First-principles data

hybrid DFT (HSE06) gives Au17GaAl18S36 in Amm2 a computed energy gap including spin-orbit interaction of 1.34 eV, a density of 5.98 g/cm3 and an energy relative to the most stable decomposition products of 17 meV atom⁻¹.
r2SCAN+rVV10 predicts that Ga13As5O32 in P-1 has a formation energy of -1.87 eV atom⁻¹.
r2SCAN+rVV10 predicts that Co2PdTe6 in P-31m, no. 162 has a density of 7.91 g/cm3, an energy relative to the most stable decomposition products of 7 meV atom⁻¹, an E_coh of 3.51 eV atom⁻¹ and a DOS at the Fermi level of 0.45 per eV per atom.
DFT (r2SCAN) gives NaLiF2 in P4/mmm a V/N of 10.4 Å^3/atom.
DFT (r2SCAN) predicts that Mg7O15V8 in Immm, no. 71 has a formation energy of -2.56 eV atom⁻¹.
r2SCAN+rVV10 predicts that LaS2SbSr2 in P-3m1, no. 164 has a net magnetization of 0.00 μB per atom.
r2SCAN+rVV10 predicts that AuBr32Cl16Sr16Tl15 in Cmm2, no. 35 has a G-modulus of 9 GPa and a Young modulus of 24 GPa.
DFT (r2SCAN) gives RhGe in Pm-3m a maximum atomic magnetic moment μ_max of 0.35 μ_B, a magnetization of 0.16 T, an unsigned degree of spin polarisation at EF of 47 % and an energy of the lowest non-ferromagnetic order relative to the ferromagnetic state of 5.2 meV per magnetic atom.
DFT (r2SCAN) gives O12TeW3 in P1, no. 1 an ε_STH − ε_VBM of 1.51 eV and a hole self-trapping energy of 0.47 eV.
DFT (r2SCAN) gives hafnium lead carbide MAX phase a density of 13.32 g/cm3, an E_coh of 6.51 eV atom⁻¹ and a DOS at the Fermi level of 0.36 per eV per atom.
DFT (r2SCAN) predicts that plumbic oxide (PbO2) in P21/c, no. 14 has a G-modulus of 48 GPa and a Young modulus of 127 GPa.
DFT (r2SCAN) predicts that a (210)-oriented Al2LaO12Sr3Ta2 surface in Pn-3m, no. 224 has a surface energy of 1.38 J m⁻².